We ran ωB97M-V/SMD//B3LYP-D4 on Si–O bond cleavage in Si(CH3)3-OSi(CH3)3 via acid hydrolysis with H3O⁺ in water (1 M etchant, +3 explicit H2O, direct reaction, no adduct formed) (remark: this method missed its lab check; probably too high, as the hydronium must stay beside the bond) and found that its Gibbs free energy of association of the separated reactants into the reactant complex at 25 °C is 29.7 kJ/mol and its relative Gibbs energy of the post-reaction complex (25 °C, separated reactants as zero) is 46.5 kJ/mol.
We ran LDA on anatase-type TiO2 doped with 1 Ti-site Ga and 1 O-site Cl per 16 formula units (lowest-energy config. found, stress = 0, SG P1, ideal anatase axes, a ≤ b, single domain, const. strain, T = 0 K) (remark: the same calculation in r2SCAN+rVV10 missed its lab check; the cell is polar, so this may be a frozen ferroelectric's response) and found that its b-axis relative permittivity between −1 and +1 MV/cm is 54.8, its P_ind along b (E = 1 MV/cm, stiffer sense) is 4.51 μC cm⁻², its stored energy density U under an electric field of 1 MV/cm in the less polarizable sense along b is 2.23 J/cm³, its P_ind along b at 1 MV/cm (softer field polarity) is 5.01 μC cm⁻² and its b-axis energy storage density (ESD) at 1 MV/cm in the softer sense is 2.59 J/cm³.
When substitutional zinc on the tin site (ZnSn) in rutile tin dioxide (charge -2, atom: O with 2 Sn at 1.99 to 2.01 Å and 1 Zn at 2.11 Å, 2.1 Å from the defect) is calculated with r2SCAN, the QTAIM atomic charge of O in the ground state is -1.29 e and the Δq_Bader(O) relative to the pristine bulk is 0.00 e.
When the reaction AlEt3 → AlEt2* + Et* (AlEt3 = triethylaluminium) at a full inhibitor layer of aniline (bound by aniline → C6H6N* + ½ H2; 2.0 per nm²), less one molecule per cell, on bare W(110) surface (supercell area of 1.48 nm²) is calculated with r2SCAN+rVV10 (remark: an unconfirmed saddle), the transition-state Al–C distance (reacting atoms) is 2.65 Å, the transition-state Al–W distance (reacting atoms) is 2.82 Å and the transition-state C–W distance (reacting atoms) is 2.29 Å.